Computed values

We ran r2SCAN+rVV10 on a regular Ga-O bond near the interface of Al2O3 on In0.5Ga0.5As(110) (0.0 Å into the amorphous Al2O3 from interface 1, the upper (110) face of In0.5Ga0.5As against Al2O3, total charge 0, reaction: Ga-O + H2 → Ga-H + H-O) (remark: one path at one site in one model; not checked against measurements) and found that its forward barrier is 0.61 eV, its reverse barrier is 0.27 eV and its reaction energy (final less initial state) is 0.34 eV.
We ran HSE06 on a near-interface Ge dangling bond with two Si and one Ge back-bonds at SiO₂ on strain-relaxed Si₀.₇₅Ge₀.₂₅(001) (0.9 Å into the Si0.75Ge0.25 from interface 1, total charge 0, reaction: Ge• + HF → Ge-F + H) (remark: one path at one site in one model; the released atom ends up bonded, not free; not checked against measurements) and found that its forward barrier is 1.39 eV.
When V_O near the SiO₂/Si(001) interface, model 3 (5.7 Å into the amorphous SiO2 from interface 1, total charge 0, reaction: Si-Si + H2O → Si-OH + H-Si) is calculated with r²SCAN (remark: one path at one site in one model; not checked against measurements), the forward barrier is 1.33 eV, the reverse barrier is 3.15 eV and the reaction energy (final less initial state) is -1.82 eV.
When a regular Si-N bond near the interface of Si4O5N2 on Si(001) (0.9 Å into the Si from interface 1, total charge 0, reaction: Si-N + H2O → Si-OH + H-N) is calculated with HISS (remark: one path at one site in one model; the bonds that change differ from those named; not checked against measurements), the forward barrier is 3.98 eV, the reverse barrier is 2.54 eV and the reaction energy (final less initial state) is 1.43 eV.
We ran r2SCAN+rVV10 on a regular Ga-O bond near the interface of SiO2 on the polar faces of GaN (0.0 Å into the GaN from interface 1, the Ga face, (0001), of GaN against SiO2, total charge 0, reaction: Ga-O + H2O → Ga-OH + H-O) (remark: one path at one site in one model; not checked against measurements) and found that its forward barrier is 0.13 eV.
We ran HISS on missing O atom near the interface of amorphous HfO₂ with amorphous InGaZn₄O₇ (0.2 Å into the amorphous HfO2 from interface 1, total charge 0, reaction: the O vacancy + H2 → 2 H on its cations) (remark: one path at one site in one model; the climb out of an intermediate well exceeds this barrier; more than one step, with one saddle converged; not checked against measurements) and found that its forward barrier is 0.48 eV.
When a regular Si-Si bond near the SiO₂/Si₀.₅Ge₀.₅(001) interface with Si₀.₅Ge₀.₅ strained to Si (1.6 Å into the Si0.5Ge0.5 from interface 1, total charge 0, reaction: Si-Si + HCl → Si-Cl + H-Si) is calculated with HSE06 (remark: one path at one site in one model; more than one step, with one saddle converged; not checked against measurements), the forward barrier is 1.44 eV and the reverse barrier is 0.91 eV.
When a regular Si-O bond near the interface of HfSiO4 on Si(001) (0.1 Å into the Si from interface 1, the upper (001) face of Si against HfSiO4, total charge 0, reaction: among the atoms of Si-O + H2O, a step that breaks O-H and forms Si-O and O-H) is calculated with HSE06 (remark: one path at one site in one model; a more direct path may be much lower; not checked against measurements), the forward barrier is 1.64 eV and the reverse barrier is 0.49 eV.